formula; space group; system; method; remark; formation energy from the elements [eV per atom]
marcasite-type nickel diarsenide; -; -; r2SCAN; -; -0.29
Ba₄Zr₂SnPbO₁₂; I4/mmm, #139; -; PBE; doubtful: it includes the strain energy of another functional's geometry; -2.56
GeTiO3; -; sheet; MACE-MPA-0 (machine-learned potential); -; -2.41
NbRu₂Ti; Fm3̄m, #225; -; SevenNet-0 (machine-learned potential); -; -0.49